Simulation summary

When MgSO3 (magnesium sulfite) in R-3, rhombohedral is calculated with r2SCAN, the density is 2.94 g/cc, the E_hull (compound itself excluded from the hull) is 76 meV per atom and the cohesive energy is 4.66 eV per atom.
When Sr10Ca2Ga4Al10O32Te in I-4, tetragonal is calculated with r2SCAN, the density is 3.76 g/cc, the E_hull (compound itself excluded from the hull) is 19 meV per atom and the cohesive energy is 5.80 eV per atom.
We ran r2SCAN on rubidium tungsten oxide (RbW2O6) in Pmma, orthorhombic and found that its density is 7.31 g/cc, its E_hull (compound itself excluded from the hull) is 9 meV per atom, its cohesive energy is 6.10 eV per atom and its DOS at EF is 0.22 per eV per atom.
We ran r2SCAN on ScZr3C3Br2 in P21/m and found that its density is 5.56 g/cc, its E_hull (compound itself excluded from the hull) is -1 meV per atom, its cohesive energy is 6.46 eV per atom and its DOS at EF is 0.11 per eV per atom.